Calculated properties

PtV18Si18As17 [P4mm, tetragonal] | r2SCAN | volume 14 Å³ per atom